DFT results

r²SCAN predicts that CuAu3Co (C2/c) (remark: not the ground state) has an electronic density of states near the Fermi level (within about 0.2 eV) of 0.322 states/eV per atom, a spin polarization ratio near the Fermi energy of -14.12 % and a maximum site-projected spin moment of 2.105 Bohr magnetons.

r²SCAN gives ScHfIrCo (F-43m) (+2% biaxial strain in the (110) plane) an electronic density of states near the Fermi level (within about 0.2 eV) of 0.312 states/eV per atom, a Fermi-surface average of v_F of 5.010 10⁵ m/s, a spin polarization ratio near the Fermi energy of 68.08 % and a maximum site-projected spin moment of 1.464 Bohr magnetons.